Simulation summary

1. ordered Mn3Al0.5Ga0.5 (space group #123): DFT-PBEsol atomic volume 11.3 Å³ per atom